Calculated properties

Co₃ZnSi₂ (space group P4/mmm, No. 123) by DFT (r2SCAN) => atomic volume 11 Å³/atom
ZnTaO3 (space group P-1) by DFT (r2SCAN) => atomic volume 14 Å³/atom
Ti2Co3Sn2 (space group R3m) by DFT (r2SCAN) => atomic volume 15 Å³/atom
Rb₄Bi₄O₁₁F (space group P4/mmm, No. 123) by r2SCAN+rVV10 => atomic volume 15 Å³/atom
Ga₇AlSb₄As₄ (space group P2, No. 3) by r2SCAN+rVV10 => atomic volume 25 Å³/atom
Pd₄Si (space group Cmmm, No. 65) by DFT (r2SCAN) => atomic volume 15 Å³/atom
Lu₃Au₃Bi₄ (space group I4̄3d, No. 220) by DFT (r2SCAN) => atomic volume 25 Å³/atom
InV₇O₁₈ (space group P1̄, No. 2) by r2SCAN+U => atomic volume 16 Å³/atom
LaMo₆Se₈ (space group R3̄, No. 148) by DFT (r2SCAN) => atomic volume 21 Å³/atom
Pb4Te2SeS (space group R-3m) by r2SCAN+rVV10 => atomic volume 31 Å³/atom
Hf₃Ru₃As₂P (space group P6̄2m, No. 189) by DFT (r2SCAN) => atomic volume 16 Å³/atom
Hf₂Zr₃Pt₃ (space group P6₃/mcm, No. 193) by DFT (r2SCAN) => atomic volume 20 Å³/atom
PtHfO4 (space group Pnma) by DFT (r2SCAN) => atomic volume 14 Å³/atom
Li3AuZnAlAs3 (space group C2221) by hybrid DFT (HSE06) => atomic volume 18 Å³/atom
Ag₃PSe₄ (space group I4̄2m, No. 121) by r2SCAN+rVV10 => atomic volume 25 Å³/atom
Mn₂CoSn (space group Imm2, No. 44) by DFT (r2SCAN) => atomic volume 15 Å³/atom
CsMg₃GeSb (space group P4/nmm, No. 129) by hybrid DFT (HSE06) => atomic volume 29 Å³/atom
ordered LiIn₀.₅Al₀.₅ (space group R3̄m, No. 166) by DFT (r2SCAN) => atomic volume 18 Å³/atom
Cs₂GeCl₄ (space group Cmcm, No. 63) by r2SCAN+rVV10 => atomic volume 34 Å³/atom
Sc₃IrSe₃ (space group Pm3̄m, No. 221) by DFT (r2SCAN) => atomic volume 22 Å³/atom
DyYO₂S (space group P3m1, No. 156) by DFT (r2SCAN) => atomic volume 16 Å³/atom
TlAgO₂ (space group I4/mmm, No. 139) by DFT (r2SCAN) => atomic volume 18 Å³/atom
CuZn₄O₅ (space group I4̄, No. 82) by r2SCAN+U => atomic volume 12 Å³/atom
Be₂SnGeP₄ (space group I4̄, No. 82) by DFT (r2SCAN) => atomic volume 19 Å³/atom